First-principles data

| Compound | Space group | Case | Method | Result |
|---|---|---|---|---|
| Li2YIn | Fm-3m | - | r²SCAN | atomic volume 20.0 Å³ per atom |
| IrNiZr | P6<sub>3</sub>/mmc | 193Ir Mössbauer spectroscopy | r²SCAN | Ir isomer shift relative to Ir metal 1.10 mm/s |
| Cs<sub>2</sub>O<sub>12</sub>Pu<sub>3</sub>Ru | P-1 | - | r2SCAN+U | net spin moment 0.56 μ_B/atom |
| Au<sub>2</sub>BaSr | Amm2 | - | r²SCAN | average Bader volume per Ba atom 29.0 Å^3; average Bader volume per Sr atom 22.1 Å^3; average Bader volume per Au atom 37.7 Å^3 |